DFT results

BEEF-vdW run on KAuC2 (No. 123), (110) surface, slab thickness = 14.9 Å finished: ionization energy = 5.17 eV
hybrid DFT (HSE06) run on Cd2Zn3S2Se3 (No. 44), (100) surface, slab thickness = 4.0 Å finished: ionization energy = 6.23 eV
DFT (LDA) run on alpha-cristobalite SiO2 (P41212), (001) surface, 8.8 Å film finished: ionization energy = 8.31 eV [experimental value: SiO2 (amorphous): ionisation energy 9.4 eV]
optB88-vdW run on LuSbI6 (No. 5), 2D sheet, 2L finished: ionization energy = 6.28 eV
HSE12+SOC run on NaLiZnSe2 (C2/m), (010) surface, 6.1 Å film finished: ionization energy = 5.33 eV
DFT (r2SCAN) run on Cs2SnCl2I2 (No. 139), (100) surface, slab thickness = 8.3 Å finished: ionization energy = 4.95 eV
DFT (PBEsol) run on double perovskite Sr2YSbO6, (010) surface, slab thickness = 5.9 Å finished: ionization energy = 4.96 eV
r2SCAN+rVV10 run on TlNbOBr4 (No. 5), 2D sheet, 2L finished: ionization energy = 6.86 eV
DFT (r2SCAN) run on CaHI, Sr at the Ca position (Sr_Ca) in a sheet, doped with 25% strontium finished: ionization energy = 6.84 eV
r2SCAN+D3(BJ) run on WMoSSe3 (P21/m), sheet, 4 layers finished: ionization energy = 4.98 eV
DFT (r2SCAN) run on Mg2SeI2, Te at the Se position (Te_Se) in a sheet, site fraction 1/7 finished: ionization energy = 6.46 eV
DFT (LDA) run on MgCdZnS3 (Imm2), (100) surface, 7.9 Å film finished: ionization energy = 6.33 eV
r2SCAN+D3(BJ)-ATM run on YAl3O6 (No. 15), (100) surface, slab thickness = 9.6 Å finished: ionization energy = 5.14 eV
DFT (PBEsol) run on Y2SSe2 (No. 71), (010) surface, slab thickness = 11.2 Å finished: ionization energy = 5.46 eV
HSEsol run on Tl3SeF (No. 11), (010) surface, slab thickness = 8.5 Å finished: ionization energy = 4.72 eV
TASK run on CsTlTe (No. 156), (11-20) surface, slab thickness = 7.5 Å finished: ionization energy = 3.17 eV
hybrid DFT (HSE06) run on Hf2Te3 (No. 11), (100) surface, slab thickness = 13.9 Å finished: ionization energy = 4.42 eV
DFT (r2SCAN) run on Ga3NPSb (No. 156), (11-20) surface, slab thickness = 3.7 Å finished: ionization energy = 5.57 eV
SCAN+rVV10 run on BaAs2P (No. 12), (001) surface, slab thickness = 13.5 Å finished: ionization energy = 3.91 eV
DFT (r2SCAN) run on wurtzite AlAs (No. 186), (11-20) surface, slab thickness = 10.0 Å finished: ionization energy = 5.73 eV [experimental value: AlAs (F-43m): ionisation energy 6 eV]
DFT (PBEsol) run on ScIn3S6 (No. 11), (010) surface, slab thickness = 3.8 Å finished: ionization energy = 6.41 eV
hybrid DFT (HSE06) run on ScCuOS (No. 166), (11-20) surface, slab thickness = 5.4 Å finished: ionization energy = 4.91 eV
DFT (r2SCAN) run on CdGa2HfO6 (No. 164), (10-10) surface, slab thickness = 11.9 Å finished: ionization energy = 5.80 eV
HISS run on lisiguangite (CuPtBiS3), (001) surface, slab thickness = 12.5 Å finished: ionization energy = 5.91 eV
rVV10 run on Ag3PSe4 (Pmn21), (100) surface, 3.9 Å film finished: ionization energy = 5.41 eV
DFT (PBEsol) run on Cd2ZnS3 (No. 31), (100) surface, slab thickness = 8.0 Å finished: ionization energy = 6.05 eV
r2SCAN+rVV10 run on LaNiSb (P63/mmc), (11-20) surface, 6.5 Å film finished: ionization energy = 3.68 eV
DFT (LDA) run on KBiSTe (R3m), (11-20) surface, 4.3 Å film finished: ionization energy = 4.53 eV
DFT (r2SCAN) run on Sr2In2O5 (No. 12), (100) surface, slab thickness = 9.6 Å finished: ionization energy = 4.14 eV
DFT (PBEsol) run on Cu2SiS3 (No. 43), (010) surface, slab thickness = 16.5 Å finished: ionization energy = 5.29 eV
hybrid DFT (HSE06) run on ordered Hg0.5Zn0.5O (No. 166), (11-20) surface, slab thickness = 4.8 Å finished: ionization energy = 6.41 eV
r2SCAN+D3(BJ) run on MgZn2Se3 (No. 119), (100) surface, slab thickness = 4.0 Å finished: ionization energy = 6.22 eV